Computed values

1. K2MnF8 (#62): HSE06 hybrid DFT calculated min. direct gap 2.05 eV
2. arsenopyrite-type RuSbTe: HSE06 hybrid DFT calculated min. direct gap 1.57 eV, calculated band gap with SOC 1.43 eV [experiment: band gap 0.5 eV (thermal gap, from data above 500 K, resistivity vs temperature)]
3. chalcopyrite BeGeAs2: HSE06+D3 calculated min. direct gap 1.60 eV, calculated band gap with SOC 1.10 eV, calculated density 5.08 g cm⁻³, energy relative to competing phases -64 meV/atom
4. Rb2Cd3SnP4 (#8): HSE06+D3 calculated min. direct gap 0.18 eV, calculated band gap with SOC 0.18 eV, calculated density 4.86 g cm⁻³, energy relative to competing phases 2 meV/atom